Computed values

Q: What does r2SCAN+rVV10 give for a substitutional vanadium impurity at the Cd site in ordered Mg0.75Cd0.25Te (P-43m, #215) (ordered alloy)?
A: The shortest V–Te separation, defect charge 0 is 2.76 Å and the displacement of V from the lattice site in charge state 0 is 0.16 Å.